Simulation summary

formula; symmetry; system; theory; wavenumber of the lowest-lying optical phonon at the Brillouin zone centre (negative if imaginary) [cm⁻¹]
MgFeF₄; Cmmm; under uniaxial strain of -2.25% in the [001] direction, other dimensions fixed; PET-OMat-S (machine-learned potential); 29.08